Computed values

magnesium germanium phosphide (100)/Si3Ge(110) [diamond structure (100)], coincidence cell 3; r2SCAN+rVV10 with dielectric-dependent hybrid r2SCAN band edges (remark: not checked against measurements); barrier height for holes going from MgGeP2 to Si3Ge -0.73 eV; barrier height for electrons going from Si3Ge to MgGeP2 0.74 eV
Si→Bi substitution at the MoSi2(001)/Si(110) junction interface, 1.59 x 10^14 cm^-2; r2SCAN meta-GGA (remark: the contact is strongly strained; an idealized interface; this method failed its lab check); substitutional impurity energy in the bulk of the silicon, referenced to the principal interfacial site 1.05 eV; ΔE vs. main interface site (Si site, atomic layer 5 of Si) 0.85 eV; energy at the substitutional site in the second Si atomic layer relative to the main interface site 0.16 eV; energy of the substitutional solute in the first atomic layer on the Si side, relative to the primary interface site 0.00 eV; energy on the Si site in the first atomic layer of MoSi2 relative to the main interface site 0.53 eV; dopant energy on the Si sublattice deep inside MoSi2, relative to the primary interface site 2.86 eV